Pb4C3Ge (P3m1) was studied in LDA, where its density of states within about 0.2 eV of the Fermi level equals 0.224 states/eV per atom.

Within r²SCAN, RbBiO2 (R-3m) is found to have a mean electron effective mass of 0.36 electron masses.

Mg6GaSb (P-6m2) was studied in PBE, where its formation energy equals -0.11 eV per atom.

Sc4CdPb (P-6m2) (+2% uniaxial strain along [1-100]) was studied in PBEsol, where its lattice constant a equals 5.071 Å, its lattice constant c equals 6.179 Å, its density equals 6.124 g/cm³, its mean distance to the nearest neighbour equals 2.953 Å, its shortest distance from Pb to its first shell of neighbours equals 2.896 Å and its longest distance from Pb to its first shell of neighbours equals 3.362 Å.

SnGe4SeTe4 (Cm) (-1% biaxial strain in the (100) plane) was studied in LDA, where its hole mass (harmonic mean over directions) equals 0.215 m_e.

Sc2GaAlO6 (P-6m2) was studied in MACE-MPA-0 (machine-learned potential), where its shear modulus (Hill average) equals 88.96 GPa, its Young's modulus (Hill average) equals 228.4 GPa, its elastic constant C11 equals 290.6 GPa, its elastic constant C12 equals 135.5 GPa, its elastic constant C13 equals 125.5 GPa and its elastic constant C33 equals 241.0 GPa.

Ni4SiGe3 (Pm) (pressurized to 6 GPa) was studied in PBEsol, where its longest distance from Ni to its first shell of neighbours equals 2.774 Å and its change in volume equals -3.381 %.

hexagonal La2O2S (P-3m1) (+1.2% biaxial strain in the (11-20) plane) was studied in optB88-vdW, where its lowest optical phonon at the zone centre (negative if imaginary) equals 99.83 cm⁻¹.